Calculated properties

crystal & system & theory & remark & energy of the substitutional B above the most stable state of B there [eV] & energy of the interstitial B above the most stable state of B there [eV] \\
\hline
B hopping along the Cu/TiN coincidence interface (Cu(111) ∥ TiN(111), Ti-terminated) & matched at 4:3 surface cells, rotated by 30°, TiN strained by -2.4% and -2.4% & DFT-PBEsol & the same calculation in r2SCAN missed its lab check; an idealized interface & 0.29 & 0.00 \\